With DFT-PBE, we obtain for ordered Ta0.125Nb0.875P (Fmm2) a calculated band gap of 0.00 eV.
Calculations on ordered Sc0.5Ga0.5N (P3m1) (biaxially strained by -2% in the (11-20) plane) with DFT-PBE (remark: without LO-TO splitting) yield a highest zone-center phonon of 610 cm⁻¹.